Computed values

orthorhombic Cs3TaTe2S2 in Fmm2; r2SCAN+rVV10 shifted to the HSE06 gap; a-axis refractive index at 589 nm: 2.16; index of refraction for b-polarized light (589 nm): 2.38; c-axis refractive index at 589 nm: 2.23
Mg2NbCo5B2 in P4/mbm; r²SCAN; Nb 4d PDOS per atom integrated over occupied states: 4.4; mean energy of the filled niobium 4d states measured from the Fermi level: -3.03 eV; Co 3d PDOS per atom integrated over occupied states: 8.0; mean energy of the filled cobalt 3d states measured from the Fermi level: -2.00 eV; B 2p PDOS per atom integrated over occupied states: 2.8; mean energy of the filled boron 2p states measured from the Fermi level: -4.28 eV
YWB4 in Pbam; r²SCAN; B/G ratio: 1.11; longitudinal elastic wave velocity (v_l): 7.81 km s⁻¹; transverse acoustic velocity: 5.00 km s⁻¹; average sound speed v_avg: 5.49 km s⁻¹; θ_D: 744 K; κ_ph,min: 2.1 W m-1 K-1
tetragonal Ca2Ni3RhSn4 in P-4m2; r²SCAN; Sn 5p PDOS per atom integrated over occupied states: 3.1; mean energy of the filled tin 5p states measured from the Fermi level: -3.05 eV
tetragonal HfRh6Sn in P4/mmm; r²SCAN (remark: metallic, and in good metals electrons carry most of the heat); B/G ratio: 2.15; longitudinal elastic wave velocity (v_l): 5.45 km s⁻¹; transverse acoustic velocity: 2.92 km s⁻¹; average sound speed v_avg: 3.26 km s⁻¹; θ_D: 393 K; κ_ph,min: 1.0 W m-1 K-1
tetragonal Ba3Ca12Mg in P4/mmm; r²SCAN; volume: 45 Å3/atom
BaSrCa2Zn in P4/mmm; r²SCAN; μ_0M: 0.014 T; P(E_F): 31 %
hexagonal Sc2CrGa3 in P63/mmc; r²SCAN; Sc 3d contribution to N(E_F) in states per eV per Sc atom: 0.38; Cr 3d contribution to N(E_F) in states per eV per Cr atom: 0.33; Ga 4s contribution to N(E_F) in states per eV per Ga atom: 0.015; Ga 4p contribution to N(E_F) in states per eV per Ga atom: 0.061
monoclinic InSbS in C2/m; r2SCAN+rVV10; CBM effective mass: 0.21 m₀
orthorhombic Zr2Ru in Cmcm; r²SCAN; formation energy per atom: -0.5 eV atom⁻¹
rhombohedral NiGaTe in R-3m; r2SCAN+rVV10; reflectivity at 450 nm: 45 %; reflectivity at 550 nm: 41 %; reflectivity at 633 nm: 46 %; reflectivity at 650 nm: 47 %
monoclinic Sc2Ga2Al3 in C2/m; r²SCAN; Sc 3d PDOS per atom integrated over occupied states: 1.9; mean energy of the filled scandium 3d states measured from the Fermi level: -1.64 eV; Ga 4s PDOS per atom integrated over occupied states: 1.0; mean energy of the filled gallium 4s states measured from the Fermi level: -6.95 eV; Ga 4p PDOS per atom integrated over occupied states: 2.5; mean energy of the filled gallium 4p states measured from the Fermi level: -3.14 eV
tetragonal Nb2NiCu in P4/mmm; r²SCAN; bulk modulus: 189 GPa
ScRu2Al in P4/mmm; r²SCAN; bare Drude plasma energy: 6.16 eV; lowest of the three principal unscreened plasma energies: 6.00 eV; lowest volume plasmon energy E_p: 16.67 eV; negative of the ratio of the real to the imaginary part of the permittivity at 633 nm: 0.31; total solar absorptance of an opaque surface: 41 %; fraction of daylight transmitted by a 10-nm-thick film: 52 %
orthorhombic VFe2Pt6 in Fmmm; r²SCAN; net magnetic moment μ: 0.7 μ_B/atom
orthorhombic Rh2ZnIn2 in Immm; r²SCAN; closest Rh–Zn contact distance: 2.49 Å; closest Rh–In contact distance: 2.75 Å
orthorhombic YMnGe in Pnma; r²SCAN (remark: metallic, and in good metals electrons carry most of the heat); B/G ratio: 1.34; longitudinal elastic wave velocity (v_l): 5.23 km s⁻¹; transverse acoustic velocity: 3.20 km s⁻¹; average sound speed v_avg: 3.53 km s⁻¹; θ_D: 387 K; κ_ph,min: 0.88 W m-1 K-1
cubic K4NaZn3F12 in Im-3m; r²SCAN; V_zz at the K nucleus: 0.09 ×10²¹ V/m²; asymmetry parameter η of the K EFG tensor: 0.00; unsigned quadrupole coupling constant (QCC) of K: 0.134 MHz; highest NQR transition frequency for K: 0.067 MHz; V_zz at the Na nucleus: 0.00 ×10²¹ V/m²; V_zz at the Zn nucleus: -2.44 ×10²¹ V/m²
tetragonal Sr2PtAu3Zn4 in P-4m2; r²SCAN; mean Bader basin volume V_Bader of Sr: 18.9 Å³; mean Bader basin volume V_Bader of Pt: 25.7 Å³; mean Bader basin volume V_Bader of Au: 27.7 Å³; mean Bader basin volume V_Bader of Zn: 15.4 Å³
tetragonal Zr2Ni9Sb in P4/mmm; r²SCAN; NN Ni–Ni separation: 2.61 Å; closest Ni–Sb contact distance: 2.61 Å; closest Zr–Ni contact distance: 2.62 Å
tetragonal Mn3Zn in P4/mmm; r²SCAN; formation energy per atom: -0.1 eV atom⁻¹
tetragonal FePt2Be in P4/mmm; r²SCAN; CIELAB lightness L*: 79; CIELAB a*: 1; CIELAB b* (+ yellow, − blue): 0.00; C*_ab: 1
Ti6PtZn in Pm-3; r²SCAN; computed band gap: 0.0 eV
rhombohedral FrBi(SO4)2 in R-3; r2SCAN+SOC; magnitude of the valence-band spin splitting: 0.00 meV; valence-band spin-splitting strength α_v: 0.00 eV Å; spin splitting of the conduction band: 0.00 meV; conduction-band spin-splitting coefficient α: 0.00 eV Å
hexagonal LaAuPb in P63/mmc; r²SCAN; bare Drude plasma energy: 2.00 eV; lowest of the three principal unscreened plasma energies: 1.19 eV; lowest volume plasmon energy E_p: 10.97 eV; negative of the ratio of the real to the imaginary part of the permittivity at 633 nm: 0.00; total solar absorptance of an opaque surface: 45 %; fraction of daylight transmitted by a 10-nm-thick film: 27 %
monoclinic V(PO4)F (vanadium fluorophosphate) in C2/c; r2SCAN+U; modulus of rigidity: 57.6 GPa; modulus of elasticity in tension: 140 GPa; Poisson's ratio (μ): 0.21; ρ_calc: 3.38 g/cm3; B: 58.8 GPa; A_U: 3.2
trigonal Rb3Bi2Br3Cl6 in P321; r2SCAN+SOC; r2SCAN E_g w/ SOC: 2.17 eV
Fr2NaSbF6 in Fm-3m; r²SCAN; formation energy per atom: -2.8 eV atom⁻¹
Sc4HfRu in P4/mmm; r²SCAN; bare Drude plasma energy: 2.64 eV; lowest of the three principal unscreened plasma energies: 1.76 eV; lowest volume plasmon energy E_p: 13.32 eV; negative of the ratio of the real to the imaginary part of the permittivity at 633 nm: 0.18; total solar absorptance of an opaque surface: 44 %; fraction of daylight transmitted by a 10-nm-thick film: 34 %
Sr3Zn7Ga4 in C2/m; r²SCAN; CIELAB lightness L*: 84; CIELAB a*: -1; CIELAB b* (+ yellow, − blue): 3; C*_ab: 3
In2SeS2 in P-3m1; r2SCAN+rVV10 shifted to the HSE06 gap; static refractive index n(0): 2.86; electronic part of the relative permittivity (ε_el): 8.15; n(589 nm): 3.00; long-wavelength birefringence: 0.088; birefringence value (Δn) at λ = 589 nm: 0.171; direct optical absorption onset E_onset at 1 μm⁻¹: 1.49 eV
PbPo in Fm-3m; r2SCAN+rVV10; CBM effective mass: 0.12 m₀